{"compound": "K2SnSi3O9", "space_group": "R3", "method": "HSE", "theoretical direct band gap [eV]": 6.04}
{"compound": "YBeGaO4", "space_group": "P21/m", "system": "ISPIN = 1", "method": "r²SCAN", "theoretical direct band gap [eV]": 4.26}